First-principles data

1. β-silicon nitride (P6_3/m, no. 176), tin-for-silicon substitution (Sn(Si)), direction-averaged, at a neutral defect density of 1e20 cm^-3: PBEsol (partly with r2SCAN force constants) + T-matrix and Boltzmann transport (remark: the same calculation in r2SCAN missed its lab check; may not be converged in the phonon mesh; this method makes the pure crystal's conductivity far too high) lattice thermal conductivity at 300 K (with only the defect's mass change) 73.0 W/(m K), lattice thermal conductivity at 300 K (with only the defect's force-constant change) 99.2 W/(m K)
2. zinc-blende indium(III) phosphide (F-43m, no. 216), antimony-for-indium substitution (Sb(In)), q = +1, 1 unpaired spin, without phonon-carrier scattering: PBEsol (partly with r2SCAN force constants) + T-matrix and Boltzmann transport (remark: the same calculation in r2SCAN missed its lab check on dopants that give free carriers; the defect's scattering is probably a little low; leaves out scattering by the defect's spin or reorientation; from a small supercell, whose images affect the defect strongly) lattice thermal conductivity at 300 K (1e17 defects/cm³) 50.8 W/(m K), lattice thermal conductivity at 300 K (1e18 defects/cm³) 48.0 W/(m K), lattice thermal conductivity at 300 K (1e19 defects/cm³) 36.5 W/(m K), lattice thermal conductivity at 300 K (1e20 defects/cm³) 20.2 W/(m K), lattice thermal conductivity at 300 K (1e21 defects/cm³) 8.31 W/(m K)
3. w-aluminum nitride, carbon at an interstitial site (C(i)), direction-averaged, q = -2, n_def = 1e20 cm⁻³, carrier-phonon scattering not included: HSE06 (partly with r2SCAN force constants) + T-matrix and Boltzmann transport (remark: the same calculation in r2SCAN missed its lab check on dopants that give free carriers; the defect's scattering is probably a little low; from a small supercell, whose images affect the defect strongly) lattice thermal conductivity at 300 K (with only the defect's force-constant change, as if it had no mass) 145 W/(m K)
4. magnesia (Fm-3m, no. 225), carbon-for-oxygen substitution (C(O)), charge state -2, free-carrier scattering neglected, defect concentration 1 × 10²⁰ cm⁻³: PBEsol (partly with r2SCAN force constants) + T-matrix and Boltzmann transport (remark: the same calculation in r2SCAN missed its lab check on dopants that give free carriers) lattice thermal conductivity at 300 K (with only the defect's mass change) 54.0 W/(m K)
5. indium gallium zinc oxide (R3m, no. 160), lithium-for-indium substitution (Li(In)), ordered structure, charge state -2, phonon-carrier scattering neglected, defect concentration 1×10²⁰ cm⁻³, directionally averaged: r2SCAN + T-matrix and Boltzmann transport (remark: this method missed its lab check on dopants that give free carriers; the real, disordered material conducts heat much less well; rough, as an atom is too loosely held to be harmonic) lattice thermal conductivity at 300 K (with only the defect's mass change) 22.9 W/(m K)
6. alpha-aluminium oxide (R-3c, no. 167), phosphorus-for-oxygen substitution (P(O)), charge state +5, off-site P (interstitial–vacancy-like), free-carrier scattering neglected, defect concentration 1×10²⁰ cm⁻³, directionally averaged: r2SCAN + T-matrix and Boltzmann transport (remark: this method missed its lab check on dopants that give free carriers; the defect's scattering is probably a little low) lattice thermal conductivity at 300 K (free paths limited by boundaries to 20 nm) 8.97 W/(m K), lattice thermal conductivity at 300 K (free paths limited by boundaries to 100 nm) 13.1 W/(m K), lattice thermal conductivity at 300 K (free paths limited by boundaries to 1000 nm) 19.1 W/(m K)
7. zinc-blende ZnSe (F-43m), Sn on Zn's site, charge +2, no free-carrier scattering, 1e20 defects/cm³: PBEsol (partly with r2SCAN force constants) + T-matrix and Boltzmann transport (remark: the same calculation in r2SCAN missed its lab check on dopants that give free carriers; the defect's scattering is probably a little low; the change in the bonds probably reaches beyond the atoms calculated) lattice thermal conductivity at 300 K (with only the defect's force-constant change) 15.6 W/(m K)
8. c-silicon, substitutional scandium (Sc(Si)), q = +1, Sc relaxed off-site, no electron–phonon scattering, defect density 1e20 cm⁻³: r2SCAN + T-matrix and Boltzmann transport (remark: this method missed its lab check on dopants that give free carriers; rough, as its electronic state depends on the k-points; rough, as an atom is too loosely held to be harmonic; sensitive to a small gap between the defect's levels) lattice thermal conductivity at 300 K (free paths limited by boundaries to 20 nm) 11.7 W/(m K), lattice thermal conductivity at 300 K (free paths limited by boundaries to 100 nm) 20.3 W/(m K), lattice thermal conductivity at 300 K (free paths limited by boundaries to 1000 nm) 28.5 W/(m K)